When the reaction Ru(tmm)(CO)3* → Ru(CO)3* + tmm* on Ru(0001) precovered with 5.0 O per nm² (1.59 nm² cell, tmm: trimethylenemethane) is calculated with optB88-vdW//rev-vdW-DF2 (remark: the same calculation in rev-vdW-DF2 missed its lab check on clean surfaces' barriers; DFT didn't follow the whole path; the clean surface's value is doubtful; it binds differently on the clean surface), the transition-state energy relative to that on the clean surface, both referenced to the gas phase is 1.00 eV.